Ba$_{3}$Ge$_{2}$S$_{2}$ [P2/c, No. 13]
functional: r²SCAN
net moment: 0.00 μB/atom

Y$_{4}$AlTe$_{3}$ [P2/c, No. 13], (10$\bar{1}$) face
functional: r²SCAN
adsorption energy of whole NH3 in r2SCAN: -1.09 eV

HfFe2Co3 [P-3m1]
functional: r²SCAN
net moment: 1.75 μB/atom

Mg$_{3}$In$_{4}$Se$_{9}$ [C2, No. 5]
functional: r2SCAN+rVV10
energy of formation: -0.96 eV/atom

NiIrAlGe$_{2}$ [P4mm, No. 99]
functional: r²SCAN
remark: the magnetic order is undecided
largest atomic moment: 0.33 μB
magnetisation: 0.00 T
size of the spin polarisation at Fermi level: 0.00 %
lead of parallel spins over the best other order: -1 meV per magnetic atom

LiCuP$_{6}$O$_{16}$ [P1, No. 1]
functional: r2SCAN+rVV10
computed band gap: 1.37 eV

LuYMg$_{2}$O$_{4}$F$_{2}$ [R3m, No. 160]
functional: HSE06+D3
net moment: 0.00 μB/atom

Th2MoTc2CoSi4 [Ibam], (103) surface
functional: r²SCAN
surface energy: 1.74 J/m2

BaPdAs [P6$_{3}$/mmc, No. 194]
functional: r²SCAN
energy of formation: -1.07 eV/atom

BaGdO$_{2}$F [Imma, No. 74], (121) face
functional: r²SCAN
surface energy: 0.76 J/m2

Ta$_{2}$PtC [P6$_{3}$/mmc, No. 194], (10$\bar{1}$2) face
functional: r²SCAN
surface energy: 2.39 J/m2

TlIn$_{6}$Al$_{8}$IrO$_{24}$ [P2/m, No. 10]
functional: r2SCANh
volume: 10.8 Å³/atom

B$_{6}$AsN$_{4}$ [P$\bar{3}$, No. 147]
functional: r²SCAN
energy of formation: -0.92 eV/atom

Cs$_{3}$Tb$_{2}$Te$_{2}$BrCl$_{4}$ [Pmmn, No. 59]
functional: r2SCAN+rVV10
electrons' distance to the next band at their edge: 0.02 eV
holes' least distance to the next band, among the states near their edge: 0.00 eV
hole mass in the lightest direction: 0.30 mₑ
distance from the holes' edge to the other spin's: 0.00 eV
holes' distance to the next band at their edge: 0.01 eV

NiAlO$_{2}$ [R$\bar{3}$m, No. 166]
functional: LDA
density: 5.29 g/cm³
energy above competing phases: 137 meV/atom
states at Fermi level: 0.28 per eV per atom

LiLa3SnTe3 [P21/m], (001) surface
functional: r²SCAN
ionization energy: 3.94 eV